Computed values

Q: What does MACE-MPA-0 (machine-learned potential) give for Cd$_{2}$PbSSe$_{2}$ (P3m1)?
A: The elastic constant C44 is 22.45 GPa, the Poisson's ratio (Hill average) is 0.330, the longitudinal speed of sound in a polycrystal is 3.387 km/s, the transverse speed of sound in a polycrystal is 1.708 km/s and the elastic Debye temperature is 195.7 K.

Q: What does PBEsol+SOC give for ScRhPdCd intermetallic (F$\bar{4}$3m)?
A: The density of states within about 0.2 eV of the Fermi level is 0.550 states/eV per atom.